DFT results

Q: What does r²SCAN give for the (10-11) face of Sc2AsSe in R-3m (terminated by Se over Sc)?
A: The work function is 4.55 eV.

Task: estimate the r²SCAN result for the (101) face of Fe6GeSi in P4/mmm (terminated by 2 Fe over 2 Fe and GeSi).
Answer: work function 4.15 eV